DFT results

* shandite-type Rh₃In₂S₂: r2SCAN theoretical density 8.01 g/cm³, energy relative to competing phases -41 meV/atom, DOS at the Fermi level 0.46 per eV per atom
* Na₄Cu₃FeO₈ (space group No. 166): r2SCAN theoretical density 4.76 g/cm³, energy relative to competing phases 53 meV/atom, cohesion energy 3.98 eV atom⁻¹
* RbAu₄In₆ (space group No. 187): r2SCAN theoretical density 9.99 g/cm³, energy relative to competing phases 4 meV/atom, cohesion energy 2.95 eV atom⁻¹, DOS at the Fermi level 0.32 per eV per atom
* InSbS (space group No. 62): rev-vdW-DF2 theoretical density 5.23 g/cm³, energy relative to competing phases 47 meV/atom
* AlGeSe (space group R-3m): r2SCAN theoretical density 3.96 g/cm³, energy relative to competing phases 9 meV/atom, cohesion energy 3.92 eV atom⁻¹
* Bi2SeS2 (space group Pnma): r²SCAN+rVV10 theoretical density 7.14 g/cm³, energy relative to competing phases 4 meV/atom, cohesion energy 3.23 eV atom⁻¹
* Mg3V2O8 (space group Cmce): r²SCAN+U theoretical density 3.51 g/cm³, energy relative to competing phases -28 meV/atom [lab value: density 3.473 g/cm³ (orthorhombic, calculated crystallographic density)]
* Bi2MnScO6 (space group P21/c): r2SCAN theoretical density 8.14 g/cm³, energy relative to competing phases 71 meV/atom, cohesion energy 4.96 eV atom⁻¹